First-principles data

When the gas-phase reaction Se(nPr)2 → Se(nPr) + nPr is calculated with r2SCAN-D4//PBE0-D3(BJ), the bond dissociation enthalpy at 298 K is 245.9 kJ mol⁻¹.
We ran LDA on the polar Pca2₁ phase of HfO2 with 6.25 cat.% Gd and compensating vacancies on 1.56% of O sites ((111) film with εxx = εyy = 0% in the film plane, one quasirandom Hf30Gd2O63 supercell, monodomain, index 1 for the long axis, index 3 for the polarization direction relative to fluorite) (remark: not checked against measurements) and found that its piezoelectric coefficient e33 is -1.41 C/m2, its piezoelectric coefficient e31 is -1.06 C/m2, its piezoelectric coefficient e32 is -1.33 C/m2, its piezoelectric coefficient e15 is -0.11 C/m2 and its piezoelectric coefficient e24 is 0.69 C/m2.
When dissociative electron ionisation of an isolated PbCl3 molecule into PbCl2⁺, atomic chlorine and 2 outgoing electrons is calculated with B2GP-PLYP-D3(BJ)//ωB97X-D3(BJ) (remark: not checked against measurements), the minimum energy thermochemically required for the reaction at 0 K is 10.94 eV.
When wurtzite AlN with Y on 8.33% of the cation sites ((0001) film at +2% biaxial strain, one quasi-random Al44Y4N48 cell) is calculated with GGA-PBEsol (remark: not checked against measurements), the stiffened longitudinal acoustic velocity along c is 9.44 km s⁻¹.
We ran r2SCAN ΔSCF on r2SCAN+rVV10 geometries on a C atom (bonded to 3 H and C, and to Ti of the surface) of intact adsorbed AlEt3 on clean (001) face of TiSi2 in the C54 structure (areal coverage of 0.64 per square nanometer) (remark: its lab check passed, but had no case like this; the thin slab distorts; the surface is metastable, as it has a lower form) and found that its C 1s BE (vs. EF, one-point calibration to experiment) is 284.94 eV.
When the MoO2Cl2(a) + H(a) → MoO2Cl(a) + HCl(a) reaction on the Si-terminated (10-11) slab of hexagonal MoSi2 is calculated with optB88-vdW//rev-vdW-DF2 (remark: this method puts whole depositions too far uphill), the reaction energy with each species adsorbed separately is 0.99 eV.
We ran GGA-PBEsol on the face-centred cubic Cu(001) / O / face-centred cubic Cu(001) stack with O at 7 × 10¹⁴ cm⁻² (lower layer first, close-packed rows parallel) (remark: the same calculation in r2SCAN missed its lab check; an idealized interface; the parted faces rebuild) and found that its minimum work of separation is 1.60 J/m2.
When an N atom (bonded to 3 Si at 1.81 to 1.83 Å; 4.4 Å from the defect's centre; 2.0 Å into the amorphous Si3N4 from the interface at the N face (000-1) of GaN) at an N vacancy (charge +1; 5.5 Å into the amorphous Si3N4 from the interface at the Ga face (0001) of GaN) in a stack of slab of GaN with Si3N4-covered polar faces is calculated with r2SCAN ΔSCF on HSE06 geometries (remark: atoms' shifts narrowly missed their lab check; one small model of the interface; includes this model's interface dipole), the N 1s binding energy shift referenced to the average in the interior of defect-free GaN is 1.05 eV.
We ran ωB97M-V/SMD//B3LYP-D4 on the Si–Ge bond-breaking reaction in the etching of SiGe by aqueous HF2⁻ with NH4⁺, modeled by the Si(GeH3)(OH)2-GeH3 cluster (1 M pre-complexed etchant, +3 explicit H2O, associative route) (remark: this method missed its lab check; ωB97M-V's barriers for Ge and SiGe are far above those from measured etch rates) and found that its ΔG‡ component at 25 °C from the electronic energy in vacuum is -30.9 kJ mol⁻¹, its implicit-solvent correction to the activation free energy at 25 °C is 5.7 kJ mol⁻¹, its ZPE contribution to ΔG‡ at 25 °C is 11.0 kJ mol⁻¹, its thermal enthalpy correction to ΔG‡ (excluding ZPE) at 25 °C is -1.9 kJ mol⁻¹ and its contribution of the entropy of activation to ΔG‡ at 25 °C (−TΔS‡) is 58.5 kJ mol⁻¹.
We ran r2SCAN+rVV10 on polar orthorhombic (Pca21) ZrO2 ((011) film at -3% biaxial strain) (remark: not checked against measurements) and found that its unit-cell edge length a is 5.113 Å, its b is 5.075 Å and its c is 5.071 Å.
When interstitial F at the coincidence interface of NiAl(110) with Si-terminated 3C-SiC(111) (one solute atom per 1.16 nm², matched at 10:14 surface cells, rotated by 10.9°, SiC strained by 1.4% and -0.6%) is calculated with GGA-PBEsol (remark: not checked against measurements; an idealized interface, with no sites tried inside the SiC), the lowest segregation energy relative to an interstitial site in bulk NiAl (negative = favored) is -2.63 eV.
When gaseous SnMe2(NH2)2 (name: diamidodimethyltin) is calculated with r2SCAN-D4//ωB97X-D3(BJ) (remark: not checked against measurements), the vertical ionization energy is 8.19 eV and the IE_ad is 7.68 eV.